With GGA-PBE, we obtain for Pt2Cd3InZn2 [I4mm] (remark: doubtful: it includes the strain energy of another functional's geometry) an energy relative to the composition-weighted average of PtCd2Zn and PtIn2Zn in their P4/mmm forms of -29.09 meV per atom.